Simulation summary

r2SCAN + T-matrix and Boltzmann transport predicts that a B substitutional (BSi) in elemental silicon (defect charge -1, carrier-phonon scattering not included) (remark: this method missed its lab check on dopants that give free carriers) has a lattice contribution to the thermal conductivity at 300 K with 1 × 10¹⁷ defects per cm³ of 165 W/m·K, a lattice thermal conductivity κL (300 K, 1e18 defects/cm³) of 164 W/m·K, a lattice heat conductivity for 1 × 10¹⁹ defects per cubic centimeter at 300 K of 159 W/m·K, a phononic thermal conductivity at 300 K with 1 × 10²⁰ defects per cubic centimeter of 129 W/m·K and a lattice part of the thermal conductivity at 300 K with 1 × 10²¹ defects per cm³ of 75.2 W/m·K.
HSE06 (partly with r2SCAN force constants) + T-matrix and Boltzmann transport predicts that a Ga-for-Be substitution (GaBe) in bromellite (beryllium monoxide) (direction-averaged, q = +1, n_def = 1e20 cm⁻³, carrier-phonon scattering not included) (remark: the same calculation in r2SCAN missed its lab check on dopants that give free carriers; the defect's scattering is probably a little low) has a lattice thermal conductivity κL at 300 K for a boundary mean free path of 20 nm of 46.2 W/m·K, a lattice thermal conductivity κL at 300 K for a boundary mean free path of 100 nm of 100 W/m·K and a lattice thermal conductivity κL at 300 K for a boundary mean free path of 1000 nm of 151 W/m·K.
HSE06 (partly with r2SCAN force constants) + T-matrix and Boltzmann transport predicts that a Cr substitutional (CrC) in cubic diamond (carbon) (uncharged, 2 unpaired e⁻) (remark: the same calculation in r2SCAN missed its lab check; leaves out scattering by the defect's spin or reorientation; from a small supercell, whose images affect the defect strongly) has a lattice contribution to the thermal conductivity at 300 K with 1 × 10¹⁷ defects per cm³ of 2590 W/m·K, a lattice thermal conductivity κL (300 K, 1e18 defects/cm³) of 2420 W/m·K, a lattice heat conductivity for 1 × 10¹⁹ defects per cubic centimeter at 300 K of 1680 W/m·K and a phononic thermal conductivity at 300 K with 1 × 10²⁰ defects per cubic centimeter of 626 W/m·K.
PBEsol (partly with r2SCAN force constants) + T-matrix and Boltzmann transport gives a Fe-for-Ga substitution (FeGa) in rhombohedral IGZO [R3m, no. 160] (chemically ordered model, uncharged defects at 1E20/cm³, 5 unpaired e⁻ per defect) (remark: the same calculation in r2SCAN missed its lab check; leaves out scattering by the defect's spin or reorientation; the real, disordered material conducts heat much less well) a 300 K lattice thermal conductivity k⊥c of 25.3 W/m·K and a κph(300 K) along c of 18.5 W/m·K.
PBEsol (partly with r2SCAN force constants) + T-matrix and Boltzmann transport predicts that Cd on C's site in 3C-SiC [F-43m] (charge +1, 3 unpaired electrons, no free-carrier scattering, 1e20 defects/cm³) (remark: the same calculation in r2SCAN missed its lab check on dopants that give free carriers; leaves out scattering by the defect's spin or reorientation; may not be converged in the phonon mesh; from a small supercell, whose images affect the defect strongly) has a lattice thermal conductivity at 300 K with defect scattering from the mass difference only of 183 W/m·K.
PBEsol (partly with r2SCAN force constants) + T-matrix and Boltzmann transport predicts that a Sc-for-Al substitution (ScAl) in aluminium nitride (defect charge q = 0, n_def = 1 × 10^20 cm^-3, orientation-averaged) (remark: the same calculation in r2SCAN missed its lab check) has a lattice thermal conductivity κL at 300 K for a boundary mean free path of 20 nm of 30.6 W/m·K, a lattice thermal conductivity κL at 300 K for a boundary mean free path of 100 nm of 68.1 W/m·K and a lattice thermal conductivity κL at 300 K for a boundary mean free path of 1000 nm of 120 W/m·K.
r2SCAN + T-matrix and Boltzmann transport predicts that a P-for-O substitution (PO) in zinc monoxide (direction-averaged, q = -1, n_def = 1e20 cm⁻³, carrier-phonon scattering not included) (remark: this method missed its lab check on dopants that give free carriers; the defect's scattering is probably a little low; the change in the bonds probably reaches beyond the atoms calculated) has a lattice thermal conductivity κL at 300 K for a boundary mean free path of 20 nm of 9.27 W/m·K, a lattice thermal conductivity κL at 300 K for a boundary mean free path of 100 nm of 16.5 W/m·K and a lattice thermal conductivity κL at 300 K for a boundary mean free path of 1000 nm of 25.1 W/m·K.
PBEsol (partly with r2SCAN force constants) + T-matrix and Boltzmann transport predicts that Be on Ge's site in zinc-blende GeSi [F-43m] (ordered model, charge -2, no free-carrier scattering) (remark: the same calculation in r2SCAN missed its lab check on dopants that give free carriers; from a small supercell, whose images affect the defect strongly; the real, disordered material conducts heat much less well) has a lattice contribution to the thermal conductivity at 300 K with 1 × 10¹⁷ defects per cm³ of 109 W/m·K, a lattice thermal conductivity κL (300 K, 1e18 defects/cm³) of 108 W/m·K, a lattice heat conductivity for 1 × 10¹⁹ defects per cubic centimeter at 300 K of 101 W/m·K, a phononic thermal conductivity at 300 K with 1 × 10²⁰ defects per cubic centimeter of 69.2 W/m·K and a lattice part of the thermal conductivity at 300 K with 1 × 10²¹ defects per cm³ of 27.1 W/m·K.
PBEsol (partly with r2SCAN force constants) + T-matrix and Boltzmann transport gives W on Ge's site in diamond-cubic Ge [Fd-3m] (neutral, 2 unpaired electrons, 1e20 defects/cm³) (remark: the same calculation in r2SCAN missed its lab check; leaves out scattering by the defect's spin or reorientation; from a small supercell, whose images affect the defect strongly; the host's gap nearly or wholly closes in this functional) a lattice thermal conductivity κL at 300 K for a boundary mean free path of 20 nm of 5.49 W/m·K, a lattice thermal conductivity κL at 300 K for a boundary mean free path of 100 nm of 9.71 W/m·K and a lattice thermal conductivity κL at 300 K for a boundary mean free path of 1000 nm of 15.8 W/m·K.
HSE06 (partly with r2SCAN force constants) + T-matrix and Boltzmann transport gives an As-for-Mg substitution (AsMg) in magnesium monoxide (1E20 defects/cc, defect charge +1, free-carrier scattering off) (remark: the same calculation in r2SCAN missed its lab check on dopants that give free carriers; the defect's scattering is probably a little low) a lattice thermal conductivity κL at 300 K for a boundary mean free path of 20 nm of 17.1 W/m·K, a lattice thermal conductivity κL at 300 K for a boundary mean free path of 100 nm of 26.8 W/m·K and a lattice thermal conductivity κL at 300 K for a boundary mean free path of 1000 nm of 36.0 W/m·K.
PBEsol (partly with r2SCAN force constants) + T-matrix and Boltzmann transport gives a Si-for-As substitution (SiAs) in aluminium arsenide (1E20 defects/cc, defect charge -1, free-carrier scattering off) (remark: the same calculation in r2SCAN missed its lab check on dopants that give free carriers; the defect's scattering is probably a little low) a phonon thermal conductivity at 300 K with defect-induced force-constant changes but no mass difference of 61.0 W/m·K.
HSE06 (partly with r2SCAN force constants) + T-matrix and Boltzmann transport predicts that a Sn-for-Si substitution (SnSi) in β-trisilicon tetranitride [P63/m, no. 176] (q = -2, Sn relaxed off-site to a vacancy–interstitial-like geometry, no electron–phonon scattering, defect density 1e20 cm⁻³, isotropic average) (remark: the same calculation in r2SCAN missed its lab check on dopants that give free carriers; the defect's scattering is probably a little low; this method makes the pure crystal's conductivity far too high) has a phonon thermal conductivity at 300 K with defect-induced force-constant changes but no mass difference of 91.1 W/m·K.
HSE06 (partly with r2SCAN force constants) + T-matrix and Boltzmann transport predicts that Si on N's site in BN [F-43m] (charge -1, no free-carrier scattering, 1e20 defects/cm³) (remark: the same calculation in r2SCAN missed its lab check on dopants that give free carriers; the defect's scattering is probably a little low) has a phonon thermal conductivity at 300 K with defect-induced force-constant changes but no mass difference of 627 W/m·K.
HSE06 (partly with r2SCAN force constants) + T-matrix and Boltzmann transport predicts that a Cd-for-Al substitution (CdAl) in corundum (aluminium oxide) (direction-averaged, q = -1, n_def = 1e20 cm⁻³, carrier-phonon scattering not included) (remark: the same calculation in r2SCAN missed its lab check on dopants that give free carriers; may not be converged in the phonon mesh) has a lattice thermal conductivity at 300 K with defect scattering from the mass difference only of 29.2 W/m·K.
HSE06 (partly with r2SCAN force constants) + T-matrix and Boltzmann transport gives interstitial B in wurtzite GaN [P63mc] (charge +3, no free-carrier scattering, averaged over directions) (remark: the same calculation in r2SCAN missed its lab check on dopants that give free carriers; the defect's scattering is probably a little low; from a small supercell, whose images affect the defect strongly) a lattice contribution to the thermal conductivity at 300 K with 1 × 10¹⁷ defects per cm³ of 237 W/m·K, a lattice thermal conductivity κL (300 K, 1e18 defects/cm³) of 222 W/m·K, a lattice heat conductivity for 1 × 10¹⁹ defects per cubic centimeter at 300 K of 161 W/m·K and a phononic thermal conductivity at 300 K with 1 × 10²⁰ defects per cubic centimeter of 69.0 W/m·K.
HSE06 (partly with r2SCAN force constants) + T-matrix and Boltzmann transport gives H at an interstitial site (H_i) in zinc blende aluminum monophosphide (1E20 defects/cc, defect charge +1, free-carrier scattering off) (remark: the same calculation in r2SCAN missed its lab check on dopants that give free carriers; the defect's scattering is probably a little low; rough, as an atom is too loosely held to be harmonic) a lattice thermal conductivity κL at 300 K for a boundary mean free path of 20 nm of 11.1 W/m·K, a lattice thermal conductivity κL at 300 K for a boundary mean free path of 100 nm of 21.5 W/m·K and a lattice thermal conductivity κL at 300 K for a boundary mean free path of 1000 nm of 31.7 W/m·K.